Compound; Space group; Method; Result
Ca2InSbN; P4/mmm; r²SCAN; "unscreened intraband plasma energy 3.57 eV; smallest principal value of unscreened ħω_p 2.68 eV; lowest plasmon energy ħω_pl 1.32 eV; interband transition threshold 1.27 eV; width of the transparency window above the plasmon 0.00 eV; solar absorptance of an opaque sample 54 %"
ZrNiZnAl; F-43m; r²SCAN; "unscreened intraband plasma energy 5.00 eV; lowest plasmon energy ħω_pl 15.80 eV; interband transition threshold 0.69 eV; solar absorptance of an opaque sample 48 %; T_lum (film thickness 10 nm) 32 %; average interband ε₂ between 800 and 2500 nm 13"
Zr2Ru5SnSi2; P4/mbm; r²SCAN; "unscreened intraband plasma energy 1.56 eV; smallest principal value of unscreened ħω_p 0.74 eV; lowest plasmon energy ħω_pl 20.42 eV; solar absorptance of an opaque sample 50 %; T_lum (film thickness 10 nm) 19 %; width of the photon-energy range with hyperbolic dispersion 0.14 eV"
Zr6RhAl2; P-62m; r²SCAN; "unscreened intraband plasma energy 3.74 eV; smallest principal value of unscreened ħω_p 2.37 eV; lowest plasmon energy ħω_pl 15.62 eV; solar absorptance of an opaque sample 42 %; T_lum (film thickness 10 nm) 21 %; width of the photon-energy range with hyperbolic dispersion 0.00 eV"